First-principles data

According to DFT-PBEsol, the (100) surface of BaSrRu2O6 [I-42m] (8.3 Å film) has a mean density of states in a window of roughly ±0.2 eV centred on EF of 0.620 states/eV per atom, a spin polarization around the Fermi energy of -7.02 % and a highest spin magnetic moment among all atomic sites of 0.918 μ_B.
According to DFT-PBEsol, the (001) surface of PbCdOCl2 [P21/c] (8.9 Å film) has a γ_surf of 0.5 J m-2.